Compound, Symmetry, System, Method, Remark, Result
hexagonal La2O3, "P-3m1, trigonal", "Ge-Ge pair (GeLa–GeLa), charge -2, on the O site with 4 La at 2.37 to 2.45 Å, atom: Ge with 3 O at 1.83 to 2.10 Å, part of the defect", PBEsol ΔSCF on r2SCAN geometries, such values missed their lab check, ΔEB(Ge 2p) relative to Ge_La (q = +1) -1.41 eV
GeO2/Ge(001), -, Ge atom (bonded to 1 O at 1.78 Å and 3 Ge at 2.47 to 2.54 Å; 1.5 Å from the defect's centre; 1.2 Å into the Ge from the interface) at an O vacancy (charge 0; 0.1 Å into the amorphous GeO2 from the interface) in a stack, r2SCAN ΔSCF on HSE06 geometries, atoms' shifts narrowly missed their lab check; one small model of the interface, "ΔBE (Ge 2p, same atom, with defect minus without) -0.21 eV"
4H-CSi, "P63mc, hexagonal", "Ge-B pair (GeSi–BC), 4H polytype, charge -1, on the C site with 4 Si at 1.89 Å and the Si site with 4 C at 1.89 to 1.90 Å, atom: Ge with 1 B at 1.95 Å and 3 C at 1.97 to 1.98 Å, part of the defect", PBEsol ΔSCF on r2SCAN geometries, such values missed their lab check, ΔEB(Ge 2p) relative to Ge_Si (q = 0) -1.02 eV
pseudomorphic Si0.5Ge0.5 on Si(001), -, Ge atom (bonded to 2 Si at 2.40 Å and 1 Ge at 2.58 Å; 2.1 Å from the defect's centre; 2.1 Å into the Si0.5Ge0.5 from the interface) at a Ge vacancy (charge 0; 0.7 Å into the Si0.5Ge0.5 from the interface) in a stack, HSE06 ΔSCF, atoms' shifts narrowly missed their lab check; one small model of the interface; includes a wider rearrangement of the stack; atoms move off their sites, "ΔBE (Ge 2p, same atom, with defect minus without) -0.04 eV"
monoclinic ZrO2, P21/c, "Ga on Zr's site next to Ge on Zr's site, charge -3, atom: Ge with 3 O at 1.94 to 2.02 Å, part of the defect", PBEsol ΔSCF on r2SCAN geometries, such values missed their lab check, ΔEB(Ge 2p) relative to Ge_Zr (q = 0) -2.04 eV
α-quartz GeO2, P3121, "F on O's site next to a vacancy of Ge, charge -1, atom: Ge with 1 F at 1.72 Å and 3 O at 1.74 to 1.75 Å, 1.7 Å from the defect", HSE06 ΔSCF on r2SCAN geometries, such values missed their lab check, Ge 2p core-level binding energy shift from the defect-free crystal -0.06 eV